{"compound": "BN", "space_group": "Fmm2", "system": "+4.5% shear strain between [100] and [010]", "method": "rev-vdW-DF2", "hole mass (harmonic mean over directions) [m_e]": 0.925, "energy relative to the unstrained cell [meV/atom]": 0.647, "shear stress [GPa]": 0.513}
{"compound": "ZrNbZn₆", "space_group": "Amm2", "method": "DFT-r2SCAN", "volume [Å³ per atom]": 15.6}
{"compound": "AgFe₂SbTe₄", "space_group": "Ama2", "method": "DFT (LDA)", "remark": "not the ground state", "magnetic moment [μB per atom]": 0.82}
{"compound": "Fr₂NiF₆", "space_group": "Fm-3m", "method": "DFT-PBEsol", "remark": "without LO-TO splitting", "highest zone-center phonon [cm⁻¹]": 622}
{"compound": "Pd₄In₃Sn₃", "space_group": "P3m1", "method": "DFT (LDA)", "remark": "doubtful: it includes the strain energy of another functional's geometry", "formation energy [eV per atom]": -0.45}
{"compound": "ordered Mg₀.₂₅Zn₀.₇₅Se", "space_group": "P-43m", "method": "DFT-PBEsol", "remark": "without LO-TO splitting", "highest zone-center phonon [cm⁻¹]": 297}
{"compound": "CsCl₃", "space_group": "R-3m", "method": "DFT-HSE06", "formation energy [eV per atom]": -1.04}
{"compound": "CuInSn₂O₆", "space_group": "R3", "system": "ε_[0001] = -4.5%, uniaxial", "method": "DFT-PBEsol", "density of states within about 0.2 eV of the Fermi level [states/eV per atom]": 0.726, "energy relative to the unstrained cell [meV/atom]": 8.797, "uniaxial stress, positive in tension [GPa]": -4.688}
{"compound": "ScNbP₂", "space_group": "P4/mmm", "method": "DFT-PBEsol", "lowest optical phonon at the zone centre (negative if imaginary) [cm⁻¹]": 126.5}
{"compound": "ordered Zn₀.₂Cd₀.₈S₀.₈Se₀.₂", "space_group": "P1", "method": "sX-LDA", "calculated smallest direct gap [eV]": 1.748}
{"compound": "SiI3", "space_group": "R-3", "method": "PBEsol+D3", "electron effective mass [electron masses]": 0.78}
{"compound": "Ti₂NbCu₆Al₃", "space_group": "P4/mmm", "system": "biaxially strained by -1.5% in the (001) plane", "method": "DFT-HSE06", "magnetic moment [μB per atom]": 0.19}